Compound & Space group & Case & Method & Remark & Result \\
\hline
otherwise H-covered Si(001)-2×1 & - & band of the antisymmetric deformation of SiH3 bonded to Ge (2 modes per cell) at the reacting site after the step SiH4(g) → SiH3* + H* (at the two atoms of one dimer (bare Si and bare Ge)), 2.4 nm² cell & GGA-PBEsol & the product may have lower forms & intensity-weighted ⟨ν̃_harm⟩ 889 cm⁻¹ \\
amorphous InGaZnO4 & - & Zn atom (with a share of the trapped electrons; neighbours O at 1.94 and 2.13 Å; H at 1.86 Å; nearest metal Ga at 2.46 Å; 1.75 Å from the defect) at an O vacancy holding one H (charge -1; as H on metal; the missing O was bonded to 1 In, 2 Ga and 1 Zn; nearest metals Zn at 1.8 Å, Ga at 2.2 Å, Ga at 2.4 Å, In at 2.5 Å and Ga at 2.9 Å) & HSE06 ΔSCF on r2SCAN geometries & not checked against measurements; a learned potential made the glass; it may ionize in a larger cell; metals trap two of the electrons, and in HSE06 such forms are almost never as stable as charge +1; includes a lasting rearrangement of the glass; without the cell's charged background, about 0.2 eV higher per unit of positive charge & Zn 2p binding energy relative to the average for zinc in the defect-free film 0.47 eV \\
silicon dangling bond with two N neighbors and one O neighbor, near the interface between Si(001) and Si$_4$O$_5$N$_2$ & - & 4.1 Å into the amorphous Si4O5N2 from interface 1, total charge 0, reaction: Si-H → bare Si + H on a nearby anion & HSE06 + transition-state theory with a kT/h prefactor & one path at one site in one model; an end point may not be fully relaxed; more than one step, with one saddle converged; not checked against measurements & zero-point-corrected log10 of the reverse reaction rate in s⁻¹ at 125 °C -3.3; zero-point-corrected log10 of the reverse reaction rate in s⁻¹ at 400 °C 3.5 \\
Cu$_2$O(100) with 5.6 bridging OH per 100 Å² (model for the native oxide on copper) & - & reaction O-H* + MoOF4 → O-MoOF3* + HF, 1.43 nm² cell & HSE06-D3(BJ)//r2SCAN+rVV10 & r2SCAN+rVV10 missed its lab check on barriers; a lower path may exist; its electronic state is in doubt & transition-state level, with the zero of energy at the separated reactants -0.86 eV \\
wurtzite ZnO & P6$_3$mc & Cd at the Zn position, neutral, 1e20 defects/cm³ & PBEsol (partly with r2SCAN force constants) + T-matrix and Boltzmann transport & the same calculation in r2SCAN missed its lab check & average inverse relaxation time for phonon-defect scattering at 1.5 THz 5.8 ns⁻¹; average inverse relaxation time for phonon-defect scattering at 2 THz 79 ns⁻¹; average inverse relaxation time for phonon-defect scattering at 3 THz 31 ns⁻¹; average inverse relaxation time for phonon-defect scattering at 4 THz 24 ns⁻¹ \\
W & Im-3m & substitutional In (W site) at the 1/2⟨111⟩ dislocation of edge character, Burgers vector 1/2⟨111⟩, line along ⟨112⟩, glide plane (110), one defect per 7.7 Å of line & GGA-PBEsol & the same calculation in r2SCAN missed its lab check & binding energy to the dislocation (positive = attractive) 1.50 eV \\
otherwise H-covered 4H-SiC(0001) & - & reaction SiH2Cl2(g) → SiHCl2* + H* (dissociative adsorption) at two neighbouring top atoms (bare Si and bare Si), 0.98 nm² cell & HSE06-D3(BJ)//r2SCAN+rVV10 & not checked against measurements; its electronic state is in doubt & reaction energy relative to the separated reactants -3.24 eV \\
RuSi (ruthenium silicide) & Pm-3m & S at a vacancy trap on the Si sublattice & PBEsol on rescaled r2SCAN geometries & not checked against measurements; the small cell strains the interstitial, raising its energy & log10 of the vacancy-to-host-atom ratio at which half of the sulfur is trapped at 100 °C -66.5; log10 of the vacancy-to-host-atom ratio at which half of the sulfur is trapped at 400 °C -36.9; log10 of the vacancy-to-host-atom ratio at which half of the sulfur is trapped at 800 °C -23.1 \\
pristine Ru(0001) & - & Al atom (bonded to O and 2 C, and to 3 Ru of the surface) of intact adsorbed AlMe2(OiPr), coverage 0.99 per nm² & r2SCAN ΔSCF on r2SCAN+rVV10 geometries & its lab check passed, but had no case like this; its calibration, in a metal, may not carry over; at best metastable, as a reacted form is lower & Al 2p3/2 core-level binding energy relative to E$_F$ (calibrated against one experimental peak) 72.85 eV \\
(Ga, Sb) co-doped rutile TiO$_2$ with 4 Ga and 4 Sb on Ti sites in 8 formula units & - & lowest arrangement found, stress-free, space group P-421m & r2SCAN+rVV10 & not checked against measurements & mean Ga–X distance (X = bonded atom) 1.983 angstrom; minimum bond length around Ga 1.969 angstrom; ECoN(Ga) 6; maximum gallium offset with respect to its site in the ideal structure 0.04 angstrom; mean Sb–X distance (X = bonded atom) 1.981 angstrom; minimum bond length around Sb 1.950 angstrom \\
Ti$_2$N (titanium nitride) & P4$_2$/mnm & C interstitial, most stable site, C taken from CH4 with release of H2 & RPBE on rescaled r2SCAN geometries & not checked against measurements; the lowest interstitial has a host atom off its site, which may take a high barrier to reach; in the undisturbed crystal it would dissolve less, bind to vacancies much more strongly and perhaps move faster & dissolution energy neglecting zero-point vibrations 1.04 eV; impurity solution energy after r2SCAN zero-point correction 0.50 eV \\
gaseous Mg(OMe) & - & name: methoxomagnesium & ωB97X-D3(BJ) & - & zero-point energy correction 1.116 eV; harmonic frequency of the softest vibrational mode 93 cm⁻¹; highest harmonic vibrational frequency 3033 cm⁻¹ \\